Me2AlCl adsorbed on the Ge(100)-(2×1) surface with each dimer atom capped by one Cl, molecular adsorption, coverage 0.78 nm⁻²
functional: r²SCAN+rVV10
remark: not checked against measurements; at best metastable, as a reacted form is lower in r2SCAN+rVV10
E_ads (vs. ½ [AlMe2Cl]2): 0.15 eV

amorphous phase of InGaZnO₄ (3 K/ps quench), O vacancy (charge +1; the missing O was bonded to 3 In; nearest metals In at 1.8 Å, In at 2.3 Å, In at 2.4 Å, Ga at 2.9 Å and Ga at 3.5 Å)
functional: LAK on r²SCAN geometries
remark: not checked against measurements; a learned potential made the glass; it may ionize in a larger cell; this form is never the stable one in HSE06
overall ESR hyperfine broadening from In, Ga and H nuclei (standard deviation σ): 450.5 mT
root-mean-square width of the entire electron spin resonance spectrum arising from indium, gallium and hydrogen hyperfine interactions (neglecting the nucleus that broadens it most): 35.8 mT
normalized participation ratio of the spin density (~170-atom cell): 0.045

monoclinic Al₇BN₈ (Cm), Al-site Zn, chemically ordered alloy, 4b site, 4 N neighbors, mean bond length 1.90 Å
functional: DD-RSH-CAM
remark: a charge may not be stable; the carriers may be the host's own; a further charge may be stable; this method missed its lab check
lowest stable net charge: -3 e

adsorbed SiHF₂ on Si-terminated TaSi₂(10-12)
functional: rev-vdW-DF2
shortest Si–Ta bond length between adsorbate and surface: 2.60 Å
shortest Si(adsorbate)–Si(surface) bond length: 2.79 Å
shortest H–Ta bond length between adsorbate and surface: 1.93 Å
max. F-Si bond length (adsorbate): 1.63 Å
d(Si–H) in the adsorbate: 1.65 Å

tetragonal (P42/nmc) ZrO2 with Ge on 9.38% of the cation sites, stress-free, one quasi-random Zr29Ge3O64 cell
functional: HSE06 on r²SCAN+rVV10 geometries
remark: the same calculation in r2SCAN+rVV10 missed its lab check; the polar phase is strongly distorted
ΔE relative to the polar Pca2_1 phase: -29.7 meV per formula unit

amorphous In-Ga-Zn-O (In:Ga:Zn = 1:3:2), O atom (bonded to 1 In and 2 Ga; 2.95 Å from the defect) at an O vacancy holding one H (charge -1; as H on metal; the missing O was bonded to 3 Ga and 1 Zn; nearest metals Ga at 2.0 Å, Ga at 2.2 Å, Ga at 2.4 Å, Zn at 2.4 Å and Ga at 3.0 Å)
functional: LAK on r²SCAN geometries
remark: such values missed their lab check; a learned potential made the glass; it may ionize in a larger cell; metals trap two of the electrons, and in HSE06 such forms are almost never as stable as charge +1; includes a lasting rearrangement of the glass
oxygen-17 quadrupolar coupling C_Q: 5.25 MHz

reaction Ru(dmpd)* + H* → Ru* + Hdmpd* on Ru(10-15), Hdmpd: 2,4-dimethyl-1,3-pentadiene, dmpd: 2,4-dimethylpentadienyl
functional: rev-vdW-DF2
remark: the saddle is only one stage's, and another may be higher; DFT didn't follow the whole path
Ru-C separation at the saddle point for the dissociating bond: 2.45 Å
C···H distance in the TS geometry (bond making): 1.15 Å
rigid-slab imaginary frequency at the first-order saddle point, given as a positive number: 67 cm^-1
Bader charge on the adsorbate in the transition state (net): -0.29 e
zero-point energy correction to the forward activation energy: 0.09 eV

Mn–Xe pair (neutral atoms, isolated), lowest state found, referenced to the free atoms
functional: scalar-relativistic CCSD(T)
remark: not checked against measurements
interaction energy at a separation of 2.8 Å: 0.664 eV
interaction energy at a separation of 3 Å: 0.415 eV
interaction energy at a separation of 3.25 Å: 0.221 eV
interaction energy at a separation of 3.5 Å: 0.108 eV
interaction energy at a separation of 3.75 Å: 0.045 eV

O-deficient, Mg-doped monoclinic HfO₂ (P21/c), 6.25% of cation sites holding Mg and 3.12% of O sites empty for charge neutrality, cell and ions relaxed to zero stress, single Hf₃₀Mg₂O₆₂ SQS cell
functional: HSE06 on r²SCAN+rVV10 geometries
remark: not checked against measurements
computed band gap Eg (counting any defect levels): 5.33 eV

gaseous Ti(O)H⁺, singlet, cation of: hydridooxotitanium
functional: ωB97X-D3(BJ)
internuclear separation R(Ti–O): 1.540 Å
internuclear separation R(Ti–H): 1.649 Å
H–Ti–O valence angle: 100 °

an antiparallel bilayer of HfSe2 in AbC AcB stacking, sites lettered from the bottom, anions in capitals
functional: optB86b-vdW
remark: not checked against measurements
valence band edge Ev relative to the vacuum above the top surface: -5.534 eV
CBM vs. vacuum (top surface): -5.132 eV

Zr-doped SrTiO₃ perovskite (4 Zr replacing Ti per 8 f.u.), one quasi-random cell, stress-free, space group Cc
functional: HSE06 on r²SCAN+rVV10 geometries
remark: not checked against measurements
computed band gap Eg: 4.15 eV

Y5Ir2 (C2/c), r2SCAN structure, axes b < c < a
functional: r2SCAN
average Fermi velocity: 2.11 ×10⁵ m/s

ferroelectric orthorhombic hafnia, Al diffusing interstitially, path: the lowest for long-range travel along one line, charge +1
functional: r2SCAN
remark: a rival form or path lies close; it may have changed its form; not checked against measurements
migration barrier at a hydrostatic volumetric strain of +1.5%: 2.030 eV
activation energy for migration with uniaxial stress along [100] giving +1% strain: 2.023 eV

single Cu adatom on one pseudomorphic layer of Ag grown on Mo(110)
functional: transition-state theory on RPBE with r²SCAN+rVV10's prefactor
remark: not checked against measurements; the clean slab's structure differs between functionals; the added element's arrangement is assumed
adatom hop rate per path along the easy diffusion direction at 25 °C: 3.7e+08 s⁻¹
adatom hop rate per path along the easy diffusion direction at 100 °C: 2.2e+09 s⁻¹
adatom hop rate per path along the easy diffusion direction at 250 °C: 1.6e+10 s⁻¹
adatom hop rate per path along the easy diffusion direction at 400 °C: 4.8e+10 s⁻¹

amorphous In-Ga-Zn-O (In:Ga:Zn = 10:1:1), O atom (bonded to 1 In and 2 Ga at 1.84 to 2.15 Å), pristine, quenched model 4
functional: r²SCAN with semicore states
remark: such values missed their lab check; a learned potential made the glass
oxygen-17 quadrupolar coupling C_Q: 5.23 MHz

amorphous In-Ga-Zn oxide (In:Ga:Zn = 1:2:1), In atom (bonded to 6 O at 2.14 to 2.36 Å), defect-free, quenched sample 2
functional: HSE06 on r²SCAN geometries
remark: such values missed their lab check, which had only other elements; a learned potential made the glass
quadrupole coupling constant C_Q of ¹¹⁵In: 261 MHz

reaction Ti(CH3CH(CH3)O)3* → Ti(CH3CH(CH3)O)2* + CH3CH(CH3)O* on Al-terminated γ-TiAl(110)
functional: optB88-vdW//rev-vdW-DF2
remark: the same calculation in rev-vdW-DF2 missed its lab check; the program warned about an electronic state
activation barrier relative to the adsorbed reactant: 0.90 eV

gaseous ReO⁻, quintet, anion of: rhenium monoxide
functional: r²SCAN-D4//ωB97X-D3(BJ)
remark: the triplet is spin-contaminated, so the true gap may differ much
triplet energy relative to the quintet (without ZPE): 0.26 eV

gaseous RuCl3(OH), name: trichloro(hydroxo)ruthenium
functional: binary-encounter-Bethe (BEB) theory on Hartree-Fock orbitals with an ωB97M-V threshold
remark: not checked against measurements; Hartree-Fock's electronic state may differ from DFT's
peak electron-impact total ionization cross section (TICS): 14.6 Å²
peak position of the electron-impact ionization cross section: 80 eV

cubic boron arsenide (BAs) (F-43m), shifted antiphase boundary (APB) on the (110) plane
functional: r2SCAN
remark: not checked against measurements
planar fault energy: 1546 mJ/m²

solid Al(C12H22N3)(Me)2 (C12H22N3 has SMILES CN(C)Cc1ccc(CNC(C)(C)C)[n-]1), molecular crystal, SG P21/c, 4 f.u./primitive cell
functional: r²SCAN-D4//rev-vdW-DF2
remark: the same calculation in rev-vdW-DF2 missed its lab check on differences between like compounds
energy of sublimation in the static-lattice approximation: 118.4 kJ mol⁻¹
estimated sublimation enthalpy ΔH_sub at 298 K (static ΔE_sub − 2RT): 113.5 kJ mol⁻¹
D4 dispersion contribution to the static sublimation energy: 69.0 kJ mol⁻¹

amorphous In-Ga-Zn-O (In:Ga:Zn = 5:1:6), O atom (bonded to 2 In and 2 Zn; 3.22 Å from the defect) at interstitial H (charge -1; as a hydroxyl; nearest metals Zn at 2.5 Å, In at 2.6 Å, In at 2.6 Å, Ga at 2.7 Å and Zn at 2.9 Å)
functional: r2SCAN
remark: not checked against measurements; a learned potential made the glass; it may ionize in a larger cell; metals trap two of the electrons, and in HSE06 such forms are almost never as stable as charge +1; without the cell's charged background, about 0.2 eV higher per unit of positive charge; with the core hole its sign may differ
initial-state contribution to the O 1s binding energy shift from the average over O atoms in the defect-free film: -0.10 eV
defect-induced initial-state shift in the O 1s binding energy of the same atom: -0.16 eV

Al-terminated NiAl(100) slab with Ge substituted at one Al site 2.9 Å below the surface
functional: r²SCAN+rVV10 on rescaled rev-vdW-DF2 geometries
remark: the same calculation in rev-vdW-DF2 missed its lab check on pure metals
energy change on moving the impurity to this site from an equivalent site 5.7 Å below the surface: 0.09 eV